Sc2Pt6B (space group R-3m)
functional: DFT (r2SCAN)
formation enthalpy: -1.02 eV atom⁻¹

Cs2AgAlF6 (space group Fm-3m)
functional: AFQMC on the volume (with the RPA's size correction and r2SCAN's curve)
bulk modulus from auxiliary-field quantum Monte Carlo: 54 GPa
volume from auxiliary-field quantum Monte Carlo: 16.32 Å³/atom

CaCu5-type LaNi₅
functional: DFT (r2SCAN)
maximum magnetic moment on an individual atom: 0.49 μ_B
saturation magnetisation μ_0M_s: 0.25 T
unsigned degree of spin polarisation at EF: 56 %
FM stabilisation energy against the most favourable competing order: 25 meV per magnetic atom

Li₂NbH₆ (space group P6̄2m, hexagonal)
functional: DFT (r2SCAN)
bulk elastic modulus: 58 GPa

Bi₃VO₇ (space group P1̄, triclinic)
functional: DFT (r2SCAN)
magnetization M: 0.00 μ_B/atom

In₄As₃Te (space group I4̄2m, tetragonal)
functional: r2SCAN+rVV10
calculated bandgap: 0.00 eV

La₄Ni₃Sn₄ (space group R3, rhombohedral)
functional: DFT (r2SCAN)
logarithmic average phonon frequency ω_log in r2SCAN: 6.8 meV
clean-limit London penetration depth (r2SCAN): 144 nm
clean-limit coherence length (r2SCAN): 38 nm
superconducting gap variation over the Fermi surface (r2SCAN): 20 %
λep⟨(ħω)²⟩ with the r²SCAN functional: 84 meV²

cubic perovskite SrCoO₃(210) slab (space group Pm3̄m, cubic)
functional: DFT (r2SCAN)
surface energy: 0.98 J m-2

MgCr2S4 (space group Fd-3m)
functional: HSE06 fit to orders, Monte Carlo
Curie temperature TC from exchange parameters fitted to HSE06 energies of magnetic configurations: 105 K

Li4SrP3 (space group I4/mmm)
functional: derived from ABINIT (r2SCAN) and from the RPA on the volume (on r2SCAN's orbitals)
relative shrinkage in the random-phase approximation (RPA): 1.5 %

Sc₂CuSi₂(301) slab (space group P4/mbm, tetragonal)
functional: DFT (r2SCAN)
surface energy: 1.53 J m-2

HfTaRe (space group P4/nmm)
functional: DFT (r2SCAN)
remark: the magnetic order is undecided
magnetization M: 0.00 μ_B/atom